Computed values

adsorbate-free Ru (0001) facet, C atom (in C6H14N; bonded to H, N and 2 C; one of 2 alike) of the adsorbed product of the step SiH3(NiPr2) → SiH3* + NiPr2*, areal coverage of 0.99 per square nanometer | RPBE ΔSCF on r²SCAN+rVV10 geometries (remark: not checked against measurements; the product may have lower forms) | core-level C 1s binding-energy shift (relative to C bonded to H, N and 2 C in gaseous SiH3(NiPr2), after adding the adsorbate-free surface's work function): -1.23 eV
dried amorphous SiO2 substrate with exposed, strained silicon sites and 1.4 × 10¹⁴ free OH groups per cm², C atom (in CHO2; bonded to H and 2 O) of reacted HCOOH (split into CHO2 (on Si) and H (on O)), areal coverage of 0.69 per square nanometer | HSE06 ΔSCF on r²SCAN+rVV10 geometries (remark: not checked against measurements; one small patch, and a learned potential made the glass; the surface is metastable, as it has a lower form; other products may be lower; less sure, as electrons probably drifted into a level that the hole pulls down) | C 1s core-level shift relative to C bonded to H and 2 O in gas-phase HCOOH: -0.12 eV
surface-hydroxylated (0001) α-Al2O3 (areal density of bridging OH = 15.3 nm⁻²), C atom (in C3H8HfN; bonded to 2 H, N and C) of the adsorbed product of the step O-H* + (O)2Hf(NEtMe)2* → (O)3Hf(NEtMe)* + HNEtMe (earlier: Hf(NEtMe)4 binds at O-H and loses NEtMe as HNEtMe, then the grafted group loses NEtMe as HNEtMe to another O-H), areal coverage of 0.73 per square nanometer | PBEsol ΔSCF on r²SCAN+rVV10 geometries (remark: not checked against measurements; the product may have lower forms) | shift in C 1s core binding energy relative to carbon attached to 2 H, N and another C in Hf(NMeEt)4 gas: -1.03 eV
hydroxylated (-111) surface of monoclinic HfO2 with 2.3 terminal and 2.3 bridging OH groups per nm², C atom (in C11H13Hf; bonded to 3 H and Hf) of the adsorbed product of the step O-H* + HfCp2Me2 → O-Hf(C5H5)2Me* + CH4, areal coverage of 0.76 per square nanometer | r²SCAN ΔSCF on r²SCAN+rVV10 geometries (remark: not checked against measurements; the product may have lower forms) | core-level C 1s binding-energy shift (relative to C bonded to 3 H and Hf in gaseous HfCp2Me2): -0.30 eV | initial-state part of the C 1s shift (relative to C bonded to 3 H and Hf in gaseous HfCp2Me2): 0.93 eV | final-state (screening) part of the C 1s shift (relative to C bonded to 3 H and Hf in gaseous HfCp2Me2): -1.23 eV
bare NiSi(010), in the setting Pnma, whose b is the shortest axis, C atom (bonded to 3 H and S) of intact adsorbed MeSH, coverage 0.89 per nm² | r²SCAN ΔSCF on r²SCAN+rVV10 geometries (remark: not checked against measurements; the thin slab distorts; the surface is metastable, as it has a lower form; at best metastable, as a reacted form is lower) | core-level C 1s binding-energy shift (relative to C bonded to 3 H and S in gaseous MeSH, after adding the adsorbate-free surface's work function): -1.42 eV | initial-state part of the C 1s shift (relative to C bonded to 3 H and S in gaseous MeSH, after adding the adsorbate-free surface's work function): 1.00 eV | final-state (screening) part of the C 1s shift (relative to C bonded to 3 H and S in gaseous MeSH, after adding the adsorbate-free surface's work function): -2.42 eV
Mo(110)-(2×1) with 0.5 ML of O in threefold hollow sites, C atom (in C2H6Ga; bonded to 3 H and Ga; one of 2 alike) of reacted GaMe3 (split into C2H6Ga (on O) and CH3 (on Mo)), areal coverage of 0.89 per square nanometer | RPBE ΔSCF on r²SCAN+rVV10 geometries (remark: not checked against measurements; other products may be lower) | ΔBE(C 1s) vs. C bonded to 3 H and Ga in GaMe3(g) (adsorbate-free surface work function added): -0.68 eV
adsorbate-free Ir (111) facet, C atom (bonded to 3 H and N; one of 6 alike) of intact adsorbed SiH(NMe2)3, areal coverage of 0.98 per square nanometer | RPBE ΔSCF on r²SCAN+rVV10 geometries (remark: not checked against measurements; at best metastable, as a reacted form is lower) | ΔBE(C 1s) vs. C bonded to 3 H and N in SiH(NMe2)3(g) (adsorbate-free surface work function added): -0.42 eV
bare (100)-oriented silicon surface with asymmetric dimers in a primitive (2×2) pattern, C atom (bonded to 3 H and N; one of 4 alike) of intact adsorbed SiH2(NMe2)2, areal coverage of 0.85 per square nanometer | r²SCAN ΔSCF on r²SCAN+rVV10 geometries (remark: not checked against measurements; partly dissociated, with a bond stretched by over 18%) | core-level C 1s binding-energy shift (relative to C bonded to 3 H and N in gaseous SiH2(NMe2)2): -0.11 eV | initial-state part of the C 1s shift (relative to C bonded to 3 H and N in gaseous SiH2(NMe2)2): 1.65 eV | final-state (screening) part of the C 1s shift (relative to C bonded to 3 H and N in gaseous SiH2(NMe2)2): -1.76 eV
bare Cu(111), C atom (bonded to 3 F, and to Cu of the surface) of intact adsorbed CF3, coverage 1.14 per nm² | RPBE ΔSCF on r²SCAN+rVV10 geometries (remark: not checked against measurements) | C 1s binding energy shift relative to C bonded to 4 H in gas-phase CH4, with the work function of the adsorbate-free surface added: 2.70 eV